Simulation summary

DFT-PBEsol predicts that YZrSn (#129) has a Wulff-averaged surface energy of 1.16 J m-2, a Wulff area fraction of the main facet family of 40 %, an ECS flatness of 1.66, an elongation ratio of the Wulff shape of 1, a sphericity of the equilibrium crystal shape of 0.88 and a 5 nm particle formation energy of -0.422 eV atom⁻¹.
the study of doping limits (r2SCAN, against HSE06's band edges) predicts that Ag₂MgSiS₄ (#82) has a p-type Fermi-level pinning energy above the valence-band maximum of 0.39 eV and an n-type Fermi-level limit below EC of 1.40 eV.
r2SCAN+rVV10 gives Tl₁₆Hg₇RuTe₁₆ (#1) (remark: the magnetic order is undecided) a magnetic moment per atom of 0.05 Bohr magnetons per atom.
DFT-r2SCAN predicts that MnNi₃Ge₂ (#194) has an enthalpy of formation of -0.27 eV atom⁻¹.
DFT-r2SCAN predicts that Sb₄Te₃Se₃ (#26) has an electronic contribution to the dielectric constant from r2SCAN of 17.17.
DFT-r2SCAN predicts that Sc₁₁Ga₂₀NbO₄₈ (#22) has a rigidity modulus of 87 GPa and a Young's modulus of 226 GPa.
DFT-r2SCAN predicts that the (111) Gd₂Sn₂O₇ surface (#227) (remark: may be polar) has a γ_surf of 1.66 J m-2.
PBE0 predicts that clinohedrite (CaZnSiO₄·H₂O) has a theoretical Eg of 6.30 eV.
DFT-r2SCAN predicts that RhNb₃₁N₃₂ (#221) has a density of 8.30 g/cc, an energy above the convex hull of competing phases of 261 meV/atom, an atomization energy per atom of 6.63 eV atom⁻¹ and a total density of states (TDOS) at EF of 0.49 per eV per atom.
r2SCAN+rVV10 gives the (11̄0) CuIn₃Al₈Sb₁₂ surface (#1) a γ_surf of 0.75 J m-2.
DFT-r2SCAN gives the (202̄1) Hf₃GaC₂ surface (#194) a γ_surf of 2.21 J m-2.
r2SCAN+rVV10 gives Ca₄FeNi₂C₅ (#12) a specific surface energy of the easiest face in its most favourable termination of 0.89 J m-2.
DFT-PBEsol predicts that ScSi₃ (#63) has a magnetic moment per atom of 0.00 Bohr magnetons per atom.
r2SCAN+U gives Tl2Ni3F8 (R-3m) a bulk modulus B0 of 31 GPa.
DFT-r2SCAN predicts that Sc₅Ge₂ (#15) has a bulk modulus B0 of 75 GPa.
DFT-HSE06 predicts that BaCa₂₆(O₂)₂₇ (#139) has a theoretical Eg (with SOC) of 4.94 eV.
r2SCAN+rVV10 gives β-BaZr(PO₄)₂ an enthalpy of formation of -3.11 eV atom⁻¹.
DFT-r2SCAN predicts that MnCoAl₂ (#139) has a theoretical Eg of 0.00 eV.
r2SCAN, without spin-orbit coupling, over all directions gives PbZn₁₅Ge₁₆O₄₈ (#146) a me* of 0.36 m₀.
r2SCAN+rVV10 predicts that a neutral As vacancy in RuAsS (P21) (As-rich) has a formation energy E_f of 2.77 eV.
an independent-particle absorption spectrum (r2SCAN, shifted to HSE06's gap) predicts that Cd₂ZnS₃ (#44) (gap: HSE06, wavelength: 589, thickness: 500) has a theoretical absorption onset offset E_onset − Eg of 0.06 eV, a real part of the complex refractive index at 589 nm of 2.45 and a birefringence at 589 nm of 0.014.
DFT-r2SCAN predicts that hydrogen in an interstitial position (Hᵢ) in Ti₂S (#58) has an interstitial hydrogen binding energy of 0.67 eV, a relaxation volume of one H interstitial of 1.2 Å^3 and a Δμ_tot of the cell upon incorporation of a single H atom of 0.00 μ_B.
optB86b-vdW predicts that HgP₂ (#194) has a density of 6.41 g/cc and an energy above the convex hull of competing phases of 23 meV/atom.
DFT-r2SCAN predicts that the (310) surface of Al2SeS2 (I41md) has a γ_surf of 0.52 J m-2.